Calculated properties

niobium monoarsenide (#225)
functional: DFT-PBE
remark: doubtful: it includes the strain energy of another functional's geometry
enthalpy of formation: -0.22 eV per atom

rock-salt TiN (Fm-3m)
functional: DFT (r2SCAN)
enthalpy of formation: -1.92 eV per atom
expt.: formation enthalpy = -80.5 kcal/mol (face-centred cubic)

Tl2InBiF6 (Fm-3m)
functional: DFT-PBE
remark: doubtful: it includes the strain energy of another functional's geometry
enthalpy of formation: -1.98 eV per atom

AlBNP (#187)
functional: PET-MAD-S 1.6+D3(BJ) (machine-learned potential)
enthalpy of formation: -0.58 eV per atom

SiGe (Cm)
functional: DFT-PBEsol
enthalpy of formation: 0.02 eV per atom

ordered RuGe$_{0.5}$Si$_{0.5}$ (#11)
functional: MS2
remark: doubtful: it includes the strain energy of another functional's geometry
enthalpy of formation: -0.36 eV per atom

AlIn$_{2}$Sc$_{3}$N$_{6}$ (#156)
functional: DFT-PBEsol
remark: doubtful: it includes the strain energy of another functional's geometry
enthalpy of formation: -1.06 eV per atom

AlGa$_{2}$YN$_{4}$ (#111)
functional: PET-OMat-S (machine-learned potential)
enthalpy of formation: -0.85 eV per atom

Pt$_{2}$SnSb$_{2}$Te$_{6}$ (#160)
functional: rev-vdW-DF2
enthalpy of formation: -0.14 eV per atom

Pd$_{2}$AgGe (#225)
functional: PET-OMat-S (machine-learned potential)
enthalpy of formation: -0.23 eV per atom

TiLaMgO$_{4}$ (#107)
functional: TPSS
remark: doubtful: it includes the strain energy of another functional's geometry
enthalpy of formation: -2.68 eV per atom

CdSnCs$_{2}$Cl$_{6}$ (#123)
functional: MACE-MPA-0 (machine-learned potential)
enthalpy of formation: -1.59 eV per atom

AgCo (#187)
functional: DFT-PBEsol
enthalpy of formation: 0.47 eV per atom

In2GaAlSb4 (indium gallium aluminum antimonide) (Cm, No. 8)
functional: PET-MAD-S 1.6+D3(BJ) (machine-learned potential)
enthalpy of formation: -0.20 eV per atom

gamma-lithium orthoarsenate
functional: DFT (LDA)
enthalpy of formation: -2.09 eV per atom
expt.: Li3AsO4 (orthorhombic, Pmn21): formation enthalpy = -1623.4 kJ/mol (298 K)

Pb$_{7}$SSe$_{3}$Te$_{3}$ (#8)
functional: DFT (r2SCAN)
enthalpy of formation: -0.58 eV per atom

LiKSb$_{2}$F$_{12}$ (#166)
functional: DFT-PBEsol
enthalpy of formation: -2.56 eV per atom

AlB$_{2}$N$_{3}$ (#12)
functional: r2SCAN+rVV10
enthalpy of formation: -1.12 eV per atom

Sr2SbH (P4/mmm)
functional: DFT-PBEsol
enthalpy of formation: -0.82 eV per atom

TaBiSb2O10 (Pm)
functional: DFT-PBEsol
remark: doubtful: it includes the strain energy of another functional's geometry
enthalpy of formation: -1.27 eV per atom

SrZrN2 (R-3m)
functional: MACE-MPA-0 (machine-learned potential)
enthalpy of formation: -1.34 eV per atom

Co$_{7}$Fe (#25)
functional: DFT (LDA)
remark: doubtful: it includes the strain energy of another functional's geometry
enthalpy of formation: 0.07 eV per atom

Ti$_{2}$Sc$_{3}$N$_{3}$O$_{4}$ (#119)
functional: DFT (LDA)
enthalpy of formation: -2.58 eV per atom

carborundum (#194)
functional: DFT-PBE
enthalpy of formation: 0.51 eV per atom
expt.: SiC (cubic, beta, F-43m): formation enthalpy = -65.3 kJ/mol (298.15 K)

Ta$_{4}$CN (#149)
functional: DFT-PBEsol
enthalpy of formation: -0.88 eV per atom

Pb3ZrTi2O9 (Pmm2)
functional: MACE-MPA-0 (machine-learned potential)
remark: doubtful: it relaxed to a cell whose proportions differ from the given one's by over 8%
enthalpy of formation: -2.51 eV per atom

Ir$_{2}$CoSi$_{6}$ (#139)
functional: DFT-PBE
enthalpy of formation: -0.47 eV per atom

TaGe (#216)
functional: PET-OMat-S (machine-learned potential)
enthalpy of formation: 1.03 eV per atom

TaWMo2Se8 (Pmm2)
functional: PBE+D3(BJ)
enthalpy of formation: -0.67 eV per atom

Ge$_{2}$Sn$_{2}$S$_{2}$TeSe (#25)
functional: MACE-MPA-0 (machine-learned potential)
enthalpy of formation: -0.25 eV per atom

ReVZr (#74)
functional: PET-OMAD-S (machine-learned potential)
enthalpy of formation: -0.31 eV per atom

AlNi$_{2}$Ti$_{2}$P (#160)
functional: PET-OMat-S (machine-learned potential)
enthalpy of formation: -0.67 eV per atom